[r2SCAN on r2SCAN+rVV10 geometries] O-covered Ir(111) (0.25 ML, fcc sites, 2×2), surface Ir atom (bonded to 9 Ir, and to Co of the adsorbate; 1.2 Å below the adsorbate-free surface's top heavy atom; one of 2 alike) beside intact adsorbed CoCp(CO)2, coverage 0.98 per nm² (remark: partly dissociated, with a bond stretched by over 18%; at best metastable, as a reacted form is lower; a bond of the surface opens): net Bader charge of the iridium atom in the ground state = -0.04 e, Bader atomic charge q(Ir) in the core-hole final state, hole charge counted = -0.20 e